DFT results

r²SCAN predicts that MgHg$_2$Be$_2$Se$_5$ in I-4m2, No. 119 has a directionally averaged hole effective mass (harmonic mean) of 0.317 mₑ. r²SCAN predicts that ordered K$_2$PtTe$_{1.5}$Se$_{0.5}$ in Cm, No. 8 has an atomic volume of 31 Å3/atom. r²SCAN gives ordered AlSe$_{0.5}$S$_{0.5}$ in P2/m, No. 10 a min. optical phonon freq. at Γ (imag. as negative) of 65.32 cm⁻¹. PBEsol predicts that Li$_3$VS$_3$Te in R3m, No. 160 has a bulk modulus of 11 GPa. MS1 predicts that KAg$_3$CdC$_6$N$_6$ in P312, No. 149 (+1.5% (0001) biaxial strain) has a directionally averaged hole effective mass (harmonic mean) of 1.156 mₑ, an energy relative to the unstrained structure of -0.008 meV/atom and a mean in-plane stress σ$_∥$ (positive = tensile) of 0.204 GPa. BEEF-vdW predicts that BeCd3TeS3 in Amm2 has an optical absorption threshold at 10 per micron of 2.682 eV, a reflectivity at 589 nm of 23.27 %, a n at 589 nm of 2.842, an optical constant k at λ = 589 nm of 0.231, a n at 193 nm of 1.960 and an optical constant k at λ = 193 nm of 1.833. HSE06+D3 gives SiNH6F in R3m a computed smallest direct gap of 6.638 eV. r²SCAN gives Mo$_3$Se$_2$S$_2$ in C2/m, No. 12 an enthalpy of formation of -0.6 eV atom⁻¹.